DFT results

crystal & symmetry & case & theory & remark & result \\
\hline
LaIrPtSi$_2$ & P4/nmm & - & PBEsol & - & C$_{33}$ 255.8 GPa; C$_{44}$ 93.09 GPa; Voigt-Reuss-Hill Poisson ratio ν$_{VRH}$ 0.285; polycrystalline P-wave velocity 5.091 km s⁻¹; polycrystalline shear wave velocity 2.790 km s⁻¹; θ$_D$ from the mean sound velocity 356.7 K \\
Cs$_2$InCl$_5$ & P4/mmm & - & vdW-DF2 & - & ΔH$_f$ -1.83 eV atom⁻¹ \\
Sr$_2$RuAlO$_6$ & Fm$\bar{3}$m & (001) plane strained biaxially by +1% & HSE06 & not the ground state & crystallographic density D$_x$ 5.769 g cm⁻³; ⟨d$_{NN}$⟩ 2.076 Å; min. Al–1NN distance 1.885 Å; largest Al–ligand distance in the first coordination shell 1.935 Å; lattice strain Δd/d$_0$ of the (001) planes -0.753 % \\
AgCuZnSnTe$_4$ & Ama2 & - & r2SCAN & - & crystallographic density D$_x$ 5.921 g cm⁻³; ⟨d$_{NN}$⟩ 2.620 Å; lattice constant a 8.866 Å; lattice parameter b 8.817 Å; unit-cell parameter c 12.43 Å \\